Computed values

[PET-OMat-S (machine-learned potential)] As2CoRhSr (space group I-4m2): Voigt–Reuss–Hill shear modulus = 24.31 GPa, Young's modulus (Voigt–Reuss–Hill average) = 65.42 GPa, stiffness matrix element C11 = 124.8 GPa, stiffness matrix element C12 = 41.33 GPa, stiffness matrix element C13 = 61.46 GPa, stiffness matrix element C33 = 72.67 GPa
[SevenNet-l3i5 (machine-learned potential)] Cl6HgInTl (space group P312): Voigt–Reuss–Hill shear modulus = 3.40 GPa, Young's modulus (Voigt–Reuss–Hill average) = 9.61 GPa, stiffness matrix element C11 = 33.49 GPa, stiffness matrix element C12 = 22.86 GPa, stiffness matrix element C13 = 13.02 GPa, stiffness matrix element C33 = 17.15 GPa
[SevenNet-l3i5 (machine-learned potential)] O11PbTa2V2 (space group R-3m): Voigt–Reuss–Hill shear modulus = 34.80 GPa, Young's modulus (Voigt–Reuss–Hill average) = 92.48 GPa, stiffness matrix element C11 = 162.1 GPa, stiffness matrix element C12 = 80.98 GPa, stiffness matrix element C13 = 57.91 GPa, stiffness matrix element C33 = 113.5 GPa
[SevenNet-l3i5 (machine-learned potential)] La4O (space group Pm-3m): Voigt–Reuss–Hill shear modulus = 11.50 GPa, Young's modulus (Voigt–Reuss–Hill average) = 32.12 GPa, stiffness matrix element C11 = 70.73 GPa, stiffness matrix element C12 = 42.00 GPa, stiffness matrix element C44 = 9.91 GPa, νH = 0.396
[MACE-MPA-0 (machine-learned potential)] Ag2CuMg (space group Fm-3m): Voigt–Reuss–Hill shear modulus = 18.30 GPa, Young's modulus (Voigt–Reuss–Hill average) = 50.80 GPa, stiffness matrix element C11 = 78.27 GPa, stiffness matrix element C12 = 74.71 GPa, stiffness matrix element C44 = 52.73 GPa, νH = 0.388
[PET-OMat-S (machine-learned potential)] Cd6MgSeTe6 (space group R3m): Voigt–Reuss–Hill shear modulus = 13.39 GPa, Young's modulus (Voigt–Reuss–Hill average) = 35.69 GPa, stiffness matrix element C11 = 56.61 GPa, stiffness matrix element C12 = 26.35 GPa, stiffness matrix element C13 = 22.99 GPa, stiffness matrix element C33 = 62.07 GPa
[PET-MAD-S 1.6 (machine-learned potential)] AsH3K3Na3P2 (space group R3): Voigt–Reuss–Hill shear modulus = 10.84 GPa, Young's modulus (Voigt–Reuss–Hill average) = 27.47 GPa, maximum zone-centre vibrational frequency of the computational cell = 2218 cm^-1, E_mix (ref. KNaPH and KNaAsH, both P3m1) = 0.501 meV atom⁻¹, νH = 0.267, longitudinal wave velocity of the polycrystalline aggregate = 4.183 km/s
[PET-OMat-S (machine-learned potential)] Ru2Co4Cu (space group P3m1): Voigt–Reuss–Hill shear modulus = 97.49 GPa, Young's modulus (Voigt–Reuss–Hill average) = 251.2 GPa, stiffness matrix element C11 = 358.8 GPa, stiffness matrix element C12 = 146.2 GPa, stiffness matrix element C13 = 109.2 GPa, stiffness matrix element C33 = 337.0 GPa